Simulation summary

Q: What does HSE06+MBD-FI (on r2SCAN+D4's structures) give for GaGeTe (R-3m) (scheme: MBD-FI, parts: layers)?
A: The interlayer binding energy (HSE06+MBD-FI) is 14.1 meV/Å^2.

Task: estimate the HSE06 hybrid DFT result for monoclinic Li₁₁TiSb₅ (Cm).
Answer: theoretical direct band gap 0.84 eV and theoretical E_g^SOC 0.56 eV

Task: estimate the r2SCANh result for CdZn2S3 (Cmc21) (remark: without LO-TO splitting).
Answer: highest optical phonon frequency at Γ 331 cm^-1

Q: What does r2SCAN+rVV10 give for a (101̄4)-oriented surface of rhombohedral NaDyS₂ (R3̄m) (remark: 4f levels left out)?
A: The E_vac − E_VBM is 5.42 eV.

Task: estimate the r2SCAN+rVV10, from the optical spectrum result for TbAl2Ge2 (P-3m1).
Answer: intraband plasma energy ħω_p 4.83 eV

Task: estimate the r2SCAN+U result for rhombohedral TbFeO₃ (R3̄) (remark: 4f moments left out).
Answer: net magnetization 0.00 Bohr magnetons per atom

Task: estimate the r2SCAN+rVV10 result for orthorhombic K₂LiAlAs₂ (Ibam).
Answer: mean atomic volume 24.4 A^3/atom

Task: estimate the r2SCAN meta-GGA result for a (0001)-oriented surface of trigonal Li₇In₂ (P3̄m1).
Answer: surface energy per unit area 0.56 J/m2

Q: What does DD-r2SCANH give for hexagonal ScAlCO (P6₃mc)?
A: The DD-r²SCANH E_g(min. direct) − E_g(fundamental) is 1.27 eV.

Task: estimate the r2SCAN+rVV10 result for tetragonal Ag₂HgGeS₄ (I4̄).
Answer: net magnetization 0.00 Bohr magnetons per atom

Q: What does r2SCAN meta-GGA give for cubic Fe₉Co₇ (Pm3̄m)?
A: The mean atomic volume is 11.4 A^3/atom.

Q: What does r2SCAN meta-GGA give for a (111)-oriented surface of monoclinic Ca₂NdTaO₆ (Pc)?
A: The surface energy per unit area is 1.28 J/m2.

Task: estimate the r2SCAN meta-GGA result for BaCaGa4O8 (Imm2) (temperature: 300, carriers: electrons, doping: 19).
Answer: longitudinal modulus used as AMSET input 151 GPa

Task: estimate the r2SCAN+rVV10 result for rhombohedral LiSnAs (R3̄m).
Answer: unscreened plasma frequency along a 0.52 eV, plasma frequency for light polarized along b 0.52 eV, ħω_p,c 0.43 eV and ω_p (maximum over directions) 0.52 eV

Q: What does r2SCAN meta-GGA give for a (101̄4)-oriented surface of rhombohedral HfTaC₂ (R3̄m)?
A: The surface energy per unit area is 1.75 J/m2.

Q: What does HSE06 hybrid DFT give for cubic Gd₃InO₆ (Ia3̄)?
A: The theoretical bandgap is 3.67 eV.